film of Al2O3 on SiO2-covered Si(001), Si atom (bonded to 3 Si at 2.40 to 2.46 Å; 0.0 Å from the defect's centre; 0.2 Å into the Si from the Si/SiO2 interface at the channel's upper face) at a Si dangling bond (backed by three Si) (charge -1; 0.2 Å into the Si from the Si/SiO2 interface at the channel's upper face) in a stack; PBEsol ΔSCF on HSE06 geometries (remark: atoms' shifts narrowly missed their lab check; one small model of the interface; the frozen core made Si's shifts 12% too large in test molecules); core-level Si 2p binding-energy shift (relative to the same atom without the defect) -1.28 eV; initial-state part of the Si 2p shift (relative to the same atom without the defect) -1.06 eV; final-state (screening) part of the Si 2p shift (relative to the same atom without the defect) -0.22 eV
slab of Al0.25Ga0.75N with Si3N4-covered polar faces, Si atom (bonded to 2 N at 1.81 to 1.84 Å and 2 Si at 2.25 to 2.31 Å; 1.1 Å from the defect's centre; 3.7 Å into the amorphous Si3N4 from the interface at the N face (000-1) of Al0.25Ga0.75N) at an N vacancy (charge 0; spin moment 1 μB; 3.7 Å into the amorphous Si3N4 from the interface at the N face (000-1) of Al0.25Ga0.75N) in a stack; r2SCAN ΔSCF on HSE06 geometries (remark: atoms' shifts narrowly missed their lab check; one small model of the interface; the mean of any spin-split line; the carrier is trapped on other atoms nearby; the frozen core made Si's shifts 12% too large in test molecules); core-level Si 2p binding-energy shift (relative to the mean line inside the amorphous Si3N4 without the defect) -1.12 eV
c-AsB, Si-Si pair (Si_B–Si_B), charge 0, atom: Si with 4 As at 2.28 to 2.49 Å and 1 Si at 2.53 Å, part of the defect; r2SCAN ΔSCF (remark: such values missed their lab check; one k-point can split like atoms by about 0.3 eV; the frozen core may make Si's shifts 10 to 20% too large); core-level Si 2p binding-energy shift (relative to Si on B's site at charge +1) -1.09 eV; initial-state part of the Si 2p shift (relative to Si on B's site at charge +1) -0.94 eV; final-state (screening) part of the Si 2p shift (relative to Si on B's site at charge +1) -0.15 eV
model structure 3 for the SiO2-on-Si(001) system, Si atom (bonded to 1 H at 1.48 Å and 3 Si at 2.32 to 2.33 Å; bonded to the added H; 2.1 Å into the Si from the interface) at a Si vacancy with added 2 H (charge -1; spin moment 1 μB; 3.4 Å into the Si from the interface) in a stack; HSE06 ΔSCF (remark: atoms' shifts narrowly missed their lab check; one small model of the interface; the mean of any spin-split line; the frozen core made Si's shifts 12% too large in test molecules); core-level Si 2p binding-energy shift (relative to the same atom without the defect) -0.41 eV